DFT results

According to DFT-HSE06, a neutral oxygen vacancy defect (site 1 of 3) in BaMnAs2O8 (#12) (vs. pure elements, 36 atoms/cell) (remark: not the ground state) has a formation energy of 1.93 eV.

At the DFT-r2SCAN level, a (110) slab of Mg-Pd-Bi compound Mg2PdBi (#123) (7.0-Å-thick slab) shows a mean NN distance of 2.811 Å, a film thickness t from the outermost nuclear positions of 4.943 Å and a shortest interatomic distance of 2.573 Å.

According to HSE12, the ordered LaIn0.5Ga0.5(110) surface (#225) (10.8-Å-thick slab) has a WF of 2.84 eV.

According to DFT-r2SCAN, a zirconium dopant on a calcium site in Ba-Ca-Mg compound BaCaMg (#12) (sublattice concentration 1/12) has a lattice parameter along the a axis of 12.19 Å, a cell parameter along the b axis of 7.066 Å, a length of lattice vector c of 7.381 Å, an average distance from the impurity site to the 12 nearest atoms of 3.701 Å and a volumetric strain based on volume per atom of -2.382 %.

At the SOGGA level, the (010) surface of CuGa2AsSe2 (Cmc21) (3.4 Å film) (remark: doubtful: it includes the strain energy of another functional's geometry) shows a surface formation energy of 0.35 J m⁻².

At the DFT-PBEsol level, the V-Ru-Ni compound V4Ru4Ni5 (#87) shows an average volume per atom of 12.1 Å³ per atom.

At the DFT-HSE06 level, the ordered Zr0.2Ti0.8(100) surface (#87) (13.1-Å-thick slab) shows a calculated energy band gap of 0.00 eV.

At the r2SCAN+rVV10 level, a nickel dopant on a palladium site in V-Pd compound V7Pd (#139) (sublattice concentration 1/4) shows an electronic DOS in a window of about ±0.4 eV centered on the Fermi energy of 1.013 states/eV per atom.

According to HSE12, the La-Zn-Al compound La5Zn4Al (#123) has an electronic DOS in a window of about ±0.2 eV centered on the Fermi energy of 0.786 states/eV per atom.

At the DFT-PBEsol level, the Sc2SbSe(001) surface (#62) (20.2-Å-thick slab) shows a surface formation energy of 1.39 J m⁻².

According to HISS, Pd6Ge2As (#157) has an electronic DOS in a window of about ±0.4 eV centered on the Fermi energy of 0.182 states/eV per atom.

According to DFT-HSE06, a platinum dopant on a germanium site in strontium orthogermanate (Sr2GeO4) (#14) (sublattice concentration 1/4) has a lattice parameter along the a axis of 5.949 Å, a cell parameter along the b axis of 7.280 Å, a length of lattice vector c of 11.30 Å, an average distance from the impurity site to the 4 nearest atoms of 1.908 Å and a volumetric strain based on volume per atom of 2.586 %.

According to DFT-PBEsol, the Mo-Pt-Ni compound MoPt3Ni3 (#176) (remark: without LO-TO splitting) has a highest-frequency Γ mode without LO–TO splitting of 241 cm⁻¹.

At the DFT-PBEsol level, the Ca2CuFeO3S(100) surface (#129) (3.7-Å-thick slab) shows a WF of 4.17 eV.

According to DFT-r2SCAN, strontium scandium copper oxide (Sr2ScCuO6) (#225) has an average volume per atom of 12.1 Å³ per atom.

At the vdW-DF3-opt1 level, a molybdenum dopant on an aluminum site in B2 ruthenium aluminide (#221) (sublattice concentration 1/16) shows an energy of substitution of 0.55 eV.

According to DFT-r2SCAN, Al4NP3 (R3m) has a calculated width of the largest electronic gap close to EF of 0.877 eV and a calculated E_gap (HOMO-LUMO) of 0.877 eV.

At the DFT-r2SCAN level, lanthanum yttrium bismuth antimonide (La3Y2Bi4Sb) (#44) shows a crystallographic density Dx of 7.482 g/cm3, a mean NN distance of 3.227 Å, a lattice parameter along the a axis of 4.602 Å, a cell parameter along the b axis of 6.518 Å, a length of lattice vector c of 22.97 Å and a mean La–neighbor distance (6 nearest neighbors) of 3.275 Å.

According to DFT-PBEsol, CsLiI2 (P4/nmm) has a hole effective mass mh* harmonically averaged over directions of 0.611 m_0, a c11 of 18.83 GPa, a c12 of 18.96 GPa, a c13 of 3.55 GPa and a c33 of 24.52 GPa.

At the rMS-RPBEl level, SnGeSi4C4 (Cm) (remark: doubtful: it includes the strain energy of another functional's geometry) shows a formation energy referenced to the Cm phases of SnGeSi8 and SnGeC8 of -311.9 meV atom⁻¹.

At the DFT-r2SCAN level, the (010) surface of TiTaMo2 (Cmcm) (8.9 Å film) shows a mean NN distance of 2.677 Å, a film thickness t from the outermost nuclear positions of 6.640 Å and a shortest interatomic distance of 2.631 Å.

At the DFT-PBEsol level, a (110) slab of Fe-Co-Pt compound FeCo4Pt5 (#47) (4.3-Å-thick slab) shows a WF of 5.35 eV.

At the DFT-PBEsol level, a neutral nitrogen vacancy defect (site 3 of 6) in gallium aluminum nitride (Ga2AlN3) (#6) (vs. pure elements, 24 atoms/cell) shows a formation energy of 3.77 eV.

According to DFT (LDA), a (010) slab of Ca-Au-In-Ga compound CaAuInGa (#36) (5.3-Å-thick slab) (remark: doubtful: it includes the strain energy of another functional's geometry) has a surface formation energy of 1.01 J m⁻².